Calculated properties

[r2SCAN+rVV10] amorphous SiO₂ surface with an F coverage of 4.1 nm⁻², etch step (*O)2SiF2 + CF3(g) → (*O)SiF2• + *OCF3 (CF3• breaking the Si-O back bond, from the O side; once the site has reacted with 1 HF), one Si at the site coordinated before the step to F at 1.56 and 1.57 Å and O at 1.60 and 1.60 Å, 1.45 nm² simulation cell (remark: one patch of a glass that a learned potential made; one site of one small amorphous model; the surface is metastable, as it has a lower form): length of the new O-C bond in the product = 1.33 Å